According to hybrid DFT (HSE06), the (0001) facet of ordered Sn0.5Ge0.5 [P63/mmc] (7.1 Å layer with hydrogen surface passivation) has an E_vac − E_CBM of 4.2 eV.
According to DFT-PBEsol, Ta3Al2 [P4/mbm] has a formation energy of -0.2 eV/atom.
At the DFT (r2SCAN) level, Pd replacing Na in NaAlPb2O6 [R3] (on 1 of 4 sublattice sites) shows a unit cell dimension a of 5.423 Å, a unit cell dimension c of 14.48 Å, a ⟨d_NN⟩ (dopant site, 6-fold coordination) of 2.262 Å and a relative change in mean atomic volume of 0.742 %.
According to DFT (r2SCAN), Te replacing S (4-fold site) in Zr5S8 [R-3m] (on 1 of 32 sublattice sites) has a ⟨d_NN⟩ (dopant site, 4-fold coordination) of 2.872 Å.
At the r²SCAN-L level, Sc2GeSe [R-3m] shows a mean density of states in a window of roughly ±0.4 eV centred on E_F of 0.235 states/eV per atom.
At the DFT (r2SCAN) level, the (110) facet of Co4Ga3Ge [P4/mmm] (thickness t = 6.0 Å) shows a net magnetic moment μ of 0.4 Bohr magnetons per atom.
According to hybrid DFT (HSE06), the (11-20) facet of TiNbNi2Zn2 [P-3m1] (thickness t = 8.5 Å) has a mean density of states in a window of roughly ±0.2 eV centred on E_F of 0.612 states/eV per atom.
At the DFT-PBEsol level, the (110) facet of ordered Zr0.5Ti0.5Pd [P4/mmm] (thickness t = 13.0 Å) shows an E_vac − E_F of 3.9 eV.
At the rVV10 level, a two-dimensional crystal of Mg2NiBr6 [C2/m] (2 monolayers) shows a hole conductivity effective mass (directional harmonic mean) of 0.868 mₑ and a highest spin moment of any atom of 1.421 μB.
According to rVV10, zirconium(I) chloride (ZrCl) [P-3m1] has a computed bandgap energy of 0.0 eV.
At the OFR2 level, Ga replacing Sn (site 2 of 2) in CaLaRu2Sn2 [P4mm] (on 1 of 8 sublattice sites) (remark: doubtful: it includes the strain energy of another functional's geometry) shows a ΔE_sub of 0.1 eV.
At the SevenNet-l3i5 (machine-learned potential) level, Ba3Cu6Si2Ge [C2/m] shows a volume of 22 Å^3/atom.